DFT results

Q: What does a mean-field microkinetic model on optB88-vdW//rev-vdW-DF2 (worse than guessing on published processes) give for thermal atomic layer deposition of rhodium on Rh(111) by sequential exposure to Rh(EtCp)(CO)2, O2 and NH3 (doses: 10 Pa for 2 s then 100 Pa for 10 s then 100 Pa for 10 s, with 5 s purges) (remark: this model missed its lab check; the model has no sink for the precursor's carbon, so any that stays limits growth; self-limited growth)?
A: The net Rh growth per cycle (200 °C) is 4.1 atoms/nm² and the net Rh growth per cycle (300 °C) is 15 atoms/nm².